Simulation summary

## TiN [Fm-3m], dissolved Cd, rich limits set by the pure elements or spontaneous vacancies, ignoring other compounds
optB86b-vdW on r2SCAN geometries results
remark: the same calculation in r2SCAN missed its lab check
equilibrium activation energy Q for diffusion via Ti vacancies in the Ti-rich limit, measured from its lowest-energy site: 6.04 eV
activation energy for N-vacancy-mediated diffusion at equilibrium under Ti-rich conditions, referenced to the most stable site: 5.02 eV
activation energy for Ti-vacancy-mediated diffusion at equilibrium under N-rich conditions, referenced to the most stable site: 3.52 eV
equilibrium activation energy Q for diffusion via N vacancies in the N-rich limit, measured from its lowest-energy site: 12.56 eV

## NiSi₂ [No. 225], F at a vacancy trap on the Si sublattice
RPBE on rescaled r2SCAN geometries results
remark: not checked against measurements
log10 of the vacancy concentration per host atom required to trap 50% of the F at 100 °C: -18.0
log10 of the vacancy concentration per host atom required to trap 50% of the F at 400 °C: -10.5
log10 of the vacancy concentration per host atom required to trap 50% of the F at 800 °C: -7.0

## Cu [No. 225], pair of substitutional Al and W atoms on the Cu sublattice, 108-site supercell
RPBE on rescaled r2SCAN geometries results
remark: not checked against measurements; may not be converged with the k-mesh; only an order of magnitude, with no vibrational entropy
log10 of the equilibrium association constant K = [XY]/([X][Y]) in dilute solution at 100 °C (pair and free-solute concentrations per host atom): 2.6
log10 of the equilibrium association constant K = [XY]/([X][Y]) in dilute solution at 400 °C (pair and free-solute concentrations per host atom): 2.2

## the reaction W(CH3)6* → W(CH2)(CH3)5* + H* on Si-terminated tetragonal WSi2(112) precovered with 7.2 H per nm², 1.24 nm² cell
rev-vdW-DF2 results
remark: this method missed its lab check on clean surfaces' barriers; only an estimate, as no saddle converged
Ea from the adsorbed reactant: 0.74 eV

## hafnon (HfSiO₄), substitutional Ti impurity at the Hf site adjacent to a Si vacancy defect (Ti_Hf–Vac_Si), in its lowest form at each charge
r²SCAN results
remark: not checked against measurements
ΔV_rel (q = -1, EF = EV): 2.1 Å³
relaxation volume ΔV_rel of the -1 charge state, Fermi energy at the conduction band edge: -1.9 Å³

## clean Pt(111), Cl atom (in ClH2Si; bonded to Si, and to Pt of the surface) of the adsorbed product of the step SiH2Cl2 → SiH2Cl* + Cl*, coverage 0.94 per nm²
r2SCAN on r2SCAN+rVV10 geometries results
remark: the program warned about the relaxation's electronic state; the product may have lower forms
Bader charge on Cl in the ground state: -0.65 e
atoms-in-molecules (AIM) charge on Cl with the core vacancy present and its charge counted: -0.06 e
Bader electron gain ΔN of the adsorbate in response to core ionization (overestimates the transferred charge): 0.55

## Si₄O₅N₂ on Si(001), Si dangling bond (backed by three Si, a model of the Pb1 centre) with Al in place of the Si near the interface, 1.1 Å into the Si from interface 2
r²SCAN results
remark: one site in one model; the same calculation in HSE06 missed its lab check
Et − Ev (+2/0), Si: 0.12 eV

## C54 TiSi₂ (113) twin boundary with Mg substituting for Ti, 1.4 solute atoms per nm², with a the shortest axis and c the longest
PBEsol + Landauer transport results
remark: the same calculation in r2SCAN missed its lab check on pure metals' clean boundaries; may not be converged
excess specific resistance relative to the clean boundary: 0.39 fΩ m²
area-normalized resistance: 2.05 fΩ m²
mean electron reflection probability: 55.1 %
Landauer–Büttiker conductance per unit area: 0.2693 ×10¹⁵ S/m²

## α-quartz SiO₂(101̄0) with 7.6 vicinal silanols per nm², etch step (*O)3Si(OH) + HF(g) + H2O(g) → (*O)2SiF(OH) + *OH + H2O(g) (HF breaking the Si-O back bond, with H2O as the proton's relay), 1.31 nm² cell
transition-state theory on r2SCAN+rVV10 results
remark: this method missed its lab check on barriers; a higher saddle may lie on the way
log10 of the rate constant in s⁻¹ for reaction from the adsorbed state at 25 °C: -19.8
log10 of the rate constant in s⁻¹ for reaction from the adsorbed state at 250 °C: -6.1
log10 of the rate constant in s⁻¹ for reaction from the adsorbed state at 600 °C: 1.2

## reaction Ru(chd)(CO)3* → Ru(cyclo[CH2CHCHCHCHCH])(CO)3* + H* on Al-terminated RuAl(100) precovered with 16.1 H per nm², 1.61 nm² cell, chd: 1,3-cyclohexadiene
rev-vdW-DF2 results
remark: this method missed its lab check on clean surfaces' barriers; it binds differently on the clean surface
ΔEa,app (covered − clean), with gas-phase reference states: -0.32 eV

## OH⁻-mediated Si–N bond breaking in the Si(NH₂)₃-NH₂ cluster model of silicon nitride in water, no further explicit waters, etchant at 1 mol/L, associative path
ωB97M-V/SMD//B3LYP-D4 results
remark: this method missed its lab check; with so few waters the separated reactants lie too high, so the etchant seems too reactive
relative electronic energy of the pre-reactive complex (separated reactants set to zero): -8.8 kJ/mol
ΔE_elec of TS1 (Si-O formation) vs. separated reactants: 19.4 kJ/mol
relative electronic energy of the adduct intermediate (separated reactants set to zero): -17.1 kJ/mol
relative electronic energy of transition state 2 (Si-N scission and H transfer, separated reactants as zero): 43.9 kJ/mol
electronic energy of the post-reaction complex with respect to the separated reactants: -77.8 kJ/mol

## the aqueous oxidation of the Si-P bond of SiH2(OH)-PH2 (a cluster model of phosphorus-doped silicon) by peracetic acid with HF, 3 further explicit waters, etchant at 1 mol/L, its parts already together, multistep oxidation
r2SCAN-D4/SMD//B3LYP-D4 results
remark: this method missed its lab check; in ωB97M-V/SMD it lies below a neighboring minimum, so is no barrier from that side
G_rel of the Si–O bond-forming, H-transfer transition state TS1 (25 °C, zero at separated reactants): 48.6 kJ/mol